DFT results

| Crystal | Symmetry | System | Theory | Remark | Change of the net moment by a vacancy [μB] |
|---|---|---|---|---|---|
| trigonal Bi<sub>2</sub>SbTe<sub>3</sub> | P-3m1 | neutral v<sub>Sb</sub> defect | r2SCAN+rVV10 | - | 1.68 |
| cubic LuPdSn | F-43m | neutral v<sub>Sn</sub> defect | r2SCAN | - | 0.00 |
| TiGeO4 | Pmn21 | neutral O vacancy | r2SCAN | - | 0.00 |
| monoclinic Ca<sub>6</sub>Ag<sub>2</sub>SnTe<sub>3</sub> | C2/m | neutral v<sub>Ag</sub> defect | r2SCAN+rVV10 | unsure | 0.00 |
| hexagonal ordered W<sub>0.875</sub>Mo<sub>0.125</sub>Se<sub>2</sub> | P-6m2 | neutral v<sub>Mo</sub> defect | r2SCAN+rVV10 | - | 0.00 |
| NaYMgWO6 | P21 | neutral O vacancy | r2SCAN+U | - | 0.00 |
| Bi2MgS4 | Fd-3m | neutral S vacancy | r2SCAN+rVV10 | - | 0.00 |
| K2BiPaO6 | Fm-3m | neutral O vacancy | PBEsol | - | 0.00 |